Relaxed structures from a DFT study of the aqueous cleavage of the Si-O bond of SiF3-OSiH3 (a cluster model of SiO2) by HF with H3PO4; 3 further explicit waters, its parts already together

They can include metastable forms and fragments. Learned potentials proposed many of the starting structures.

An intermediate (4 F, 13 H, 8 O, 1 P and 2 Si atoms, singlet), relaxed in B3LYP-D4 in a continuum of water:
28
pbc="F F F"
F 1.185 -3.195 -0.291
Si 0.957 -1.529 -0.162
F 2.519 -1.338 0.245
F 0.565 -1.467 -1.749
O -0.212 -1.723 1.003
Si -0.74 -3.115 1.777
F -2.67 0.899 -0.691
O 0.815 2.722 0.062
P 0.691 1.5 -0.891
O 1.893 1.669 -1.846
O 0.744 0.233 -0.044
O -0.598 1.547 -1.736
O -1.873 0.325 1.492
O 2.063 0.01 -3.763
O -0.543 2.488 2.288
H -1.384 -4.035 0.814
H 0.386 -3.778 2.468
H -1.736 -2.646 2.765
H -1.522 1.259 -1.287
H 0.302 2.669 0.932
H 1.954 1.026 -2.655
H 0.018 2.362 3.073
H -1.191 -0.39 1.34
H -1.387 1.127 1.844
H 1.606 0.299 -4.569
H 1.546 -0.746 -3.433
H -2.268 0.583 0.519
H -1.117 3.245 2.496

An intermediate (4 F, 13 H, 8 O, 1 P and 2 Si atoms, singlet), relaxed in B3LYP-D4 in a continuum of water:
28
pbc="F F F"
F 2.179 -2.184 -0.023
Si 1.25 -2.032 1.324
F 1.8 -2.595 2.747
F 2.016 -0.551 1.639
O -0.221 -1.257 1.2
Si -1.735 -1.857 0.789
F 0.55 -3.528 0.996
O -1.325 2.952 -0.564
P -0.237 1.88 -0.397
O -0.285 1.347 1.067
O 1.099 2.594 -0.67
O -0.494 0.712 -1.372
O 1.409 -0.653 -2.274
O 3.137 1.267 -0.061
O -3.677 2.257 0.053
H -1.705 -2.446 -0.566
H -2.633 -0.681 0.813
H -2.18 -2.85 1.789
H 0.306 0.135 -1.729
H -0.19 0.348 1.184
H 3.481 0.801 -0.84
H 1.973 2.051 -0.436
H 1.108 -1.227 -2.996
H 1.762 -1.255 -1.591
H -4.252 2.177 -0.727
H 2.803 0.562 0.537
H -3.64 1.362 0.431
H -2.299 2.67 -0.327

An intermediate (4 F, 13 H, 8 O, 1 P and 2 Si atoms, singlet), relaxed in B3LYP-D4 in a continuum of water:
28
pbc="F F F"
F 1.885 0.79 0.782
Si 1.345 -0.498 -0.19
F 2.753 -1.364 0.075
F 2.042 0.245 -1.572
O 0.533 -1.245 1.196
Si 0.163 -2.851 1.41
F 0.75 -1.772 -1.218
O -1.498 2.552 -0.493
P -0.747 1.503 -1.386
O 0.465 2.298 -2.026
O -1.698 0.979 -2.428
O -0.186 0.397 -0.499
O -0.735 0.319 2.655
O -1.298 -1.435 -2.776
O 0.06 2.579 1.707
H -1.008 -3.249 0.592
H -0.185 -3.003 2.843
H 1.316 -3.718 1.082
H 0.299 3.327 2.278
H -0.996 2.75 0.348
H 1.268 1.723 -2.072
H -0.505 1.272 2.372
H -0.506 -1.631 -2.19
H -1.687 0.187 2.492
H -1.51 -0.374 -2.676
H -1.033 -1.618 -3.697
H -0.187 -0.353 2.014
H 0.899 2.19 1.374

An intermediate (4 F, 13 H, 8 O, 1 P and 2 Si atoms, singlet), relaxed in B3LYP-D4 in a continuum of water:
28
pbc="F F F"
F -1.616 -2.565 -1.073
Si -0.381 -1.462 -0.827
F 0.77 -2.661 -0.572
F -0.022 -1.44 -2.496
O -0.693 -1.359 0.908
Si 0.175 -2.082 2.123
F -1.465 -0.147 -1.07
O -0.188 2.008 -0.489
P 1.195 1.271 -0.587
O 1.926 1.803 0.688
O 0.998 -0.22 -0.606
O 2.004 1.751 -1.809
O -2.517 0.106 1.754
O 1.657 0.244 -3.793
O -1.511 2.411 2.026
H 0.035 -3.557 2.096
H 1.608 -1.715 2.067
H -0.406 -1.569 3.388
H 1.906 1.149 -2.67
H -0.922 1.384 -0.741
H 2.89 1.661 0.728
H -0.945 2.456 2.813
H -1.761 -0.519 1.344
H -2.12 1.062 1.878
H 1.07 -0.446 -3.405
H 2.469 -0.22 -4.056
H -3.252 0.163 1.117
H -0.905 2.492 1.263

An intermediate (4 F, 13 H, 8 O, 1 P and 2 Si atoms, singlet), relaxed in B3LYP-D4 in a continuum of water:
28
pbc="F F F"
F 3.499 -0.338 1.217
Si 1.995 -0.175 0.513
F 2.665 0.547 -0.785
F 1.501 0.766 1.766
O 1.685 -1.78 0.561
Si 0.403 -2.782 0.264
F -1.345 3.448 1.171
O -0.162 2.506 -0.99
P -0.36 0.978 -1.255
O 0.171 0.806 -2.69
O -1.863 0.62 -1.223
O 0.36 0.115 -0.232
O -2.806 -0.093 0.995
O -1.064 1.451 2.517
O 1.466 -1.253 -3.362
H -0.766 -2.401 1.091
H 0.847 -4.146 0.634
H 0.029 -2.76 -1.169
H -1.245 2.645 1.784
H -0.622 2.886 -0.193
H 0.687 -0.063 -2.936
H -2.264 0.306 -0.306
H -2.64 -1.04 1.135
H -2.236 0.37 1.652
H -1.149 1.57 3.478
H -0.149 1.141 2.352
H 2.335 -1.256 -2.927
H 1.032 -2.069 -3.063
